Computed values

r²SCAN+rVV10 gives tantalum substituting for manganese (site 1 of 2) in MnZnSiO5 (P-1, no. 2) (1/4 substitution) (remark: not the ground state) a total magnetic moment per cell of 10 μB and a maximum local spin moment of 3.073 μB. DFT-PBEsol predicts that SnCe3S8 (Pm-3m, no. 221) (remark: doubtful: the cell and its end members may not have kept one structure) has a mixing enthalpy with respect to Fm-3m CeS2 and Fm-3m SnS2 of 13.68 meV/atom. DFT (r2SCAN) predicts that a (001)-oriented RuLiO3 surface (P2_1/m, no. 11) (7.1 Å thick film) has a workfunction of 5.93 eV. r²SCAN+SOC gives PtTiSi (P6_3mc, no. 186) a density of electronic states g(E) within roughly 0.4 eV on either side of the Fermi level of 0.396 states/eV per atom. MS1 gives Sn2TiZrSe8 (P2, no. 3) (remark: doubtful: it includes the strain energy of another functional's geometry) a mixing enthalpy with respect to P2/m ZrSn3Se8 and P2/m ZrTi3Se8 of 14.06 meV/atom. optB88-vdW gives Ru3Co2Al5 (P2/m) a density of electronic states g(E) within roughly 0.4 eV on either side of the Fermi level of 0.696 states/eV per atom. r²SCAN+D3(BJ)-ATM predicts that chlorine substituting for oxygen in CdCu2O4 (I4_1/a, no. 88) (1/16 substitution) has a theoretical largest eigenvalue gap in the neighborhood of the Fermi level of 0.483 eV and a theoretical HOMO-LUMO energy gap ΔE_HL of 0.000 eV. DFT-PBEsol predicts that Fe5Ge3 (P6_3/mcm, no. 193) has a lattice parameter a of 6.845 Å and a lattice parameter c of 4.746 Å.